First-principles data

When the (001) face of lanthanum cobalt germanide (LaCoGe2) (Cmcm) (12.6 Å thick film) is calculated with PET-OMat-S (machine-learned potential), the surface energy is 1.04 J m-2.

We ran DFT-r2SCAN on Pb6Se5S (P-62m) and found that its average volume per atom is 29.4 Å³ per atom.

When CuNi2GeO6 (R3) is calculated with DFT-PBEsol (remark: doubtful), the average volume per atom is 9.3 Å³ per atom.

We ran DFT (LDA) on titanium aluminum nitride (Ti3AlN) (Cmcm) and found that its density of states within about 0.4 eV of the Fermi energy is 0.683 states/eV per atom.

We ran r2SCAN+D3(BJ)-ATM on silver cadmium aluminum sulfide (AgCd2AlS4) (I-42m) (remark: doubtful) and found that its reciprocal of the direction-averaged inverse hole effective mass is 1.313 mₑ.

We ran DFT-r2SCAN on a Cd_In center in indium gallium antimonide (InGaSb2) (C222) (substituted fraction x = 1/8) and found that its substitutional energy is 0.08 eV.

When barium zinc bismuth antimonide (Ba4Zn2Bi3Sb) (Cm) is calculated with DFT-HSE06, the formation enthalpy is -0.90 eV per atom.

When a sheet of lithium rhenium bromide (Li2ReBr6) (P-31m) (2-layer) is calculated with r2SCAN+rVV10 (remark: not the ground state), the E_vac − E_CBM is 4.99 eV.

We ran MACE-MPA-0 (machine-learned potential) on the (010) surface of Li5NBr2 (Immm) (14.9 Å film) and found that its surface energy is 0.29 J m-2.

When the (110) face of titanium tungsten nitride (TiWN) (I41md) (8.9 Å thick film) is calculated with DFT-r2SCAN, the ⟨dNN⟩ is 2.004 Å, the film thickness t from the outermost nuclear positions is 7.587 Å and the minimum distance between any two atoms is 1.861 Å.

We ran vdW-DF3-opt2 on zirconium niobium carbide (Zr2Nb2C3) (R-3m) and found that its density of states within about 0.4 eV of the Fermi energy is 0.536 states/eV per atom.

We ran DFT-r2SCAN on the (11-20) face of Co4NiAl3 intermetallic (R3m) (3.9 Å thick film) (remark: doubtful) and found that its surface energy is 1.80 J m-2.

When a sheet of copper sulphate (CuSO4) (P21/m) (thickness 1 layer) is calculated with optB86b-vdW+SOC (remark: not the ground state), the theoretical E_gap is 0.36 eV.

When Ge3Si (P21/m) is calculated with PET-OMat-S+D3(BJ) (machine-learned potential), the formation enthalpy is 0.02 eV per atom.

When the (110) surface of VRh (P4/mmm) (3.8 Å film) is calculated with vdW-DF, the workfunction is 4.19 eV.

When the (010) face of Mg2Ir3Zn3 intermetallic (Amm2) (17.8 Å thick film) is calculated with DFT (LDA), the density of states within about 0.2 eV of the Fermi energy is 0.513 states/eV per atom.

When a neutral C_S center in V4ZnC2S (P-6m2) (32-atom simulation cell) is calculated with HISS, the density of states within about 0.4 eV of the Fermi energy is 0.361 states/eV per atom.

We ran DFT-HSE06 on LaBiTe (Pnma) and found that its theoretical widest band gap in the vicinity of the Fermi level is 0.481 eV and its theoretical ε(lowest unoccupied) − ε(highest occupied) is 0.481 eV.

When As substituting for P in Ni5InP (P4/mmm) (1 in 4) is calculated with DFT-PBEsol (remark: doubtful: the average over energy may be far from the value at the Fermi level itself, and can even change the other way), the density of states within about 0.4 eV of the Fermi energy is 0.432 states/eV per atom.

When potassium strontium zinc sulfide (K2SrZn2S4) (C2/m) is calculated with PBEsol+D3(BJ) (remark: doubtful: it includes the strain energy of another functional's geometry), the formation enthalpy is -1.43 eV per atom.

We ran DFT-r2SCAN on a La_Y center (next to 6 S) in Y3SeS2 (P-3m1) (substituted fraction x = 1/12) and found that its density of states within about 0.4 eV of the Fermi energy is 0.476 states/eV per atom.

We ran DFT-HSE06 on a neutral Vac_Sc center (12-fold site) in scandium platinum telluride (Sc6PtTe2) (P31m) (27-atom supercell, elemental reference states) (remark: doubtful: it includes the strain energy of another functional's geometry) and found that its defect formation enthalpy ΔHf is 1.59 eV.

When a neutral Al_i center in indium aluminum antimonide (In2AlSb3) (Pmmn) (24-atom simulation cell) is calculated with HSE12s, the density of states within about 0.4 eV of the Fermi energy is 0.325 states/eV per atom.

When Li8TeSe3O16 (P2) is calculated with DFT-PBEsol (remark: doubtful), the theoretical E_gap is 2.15 eV.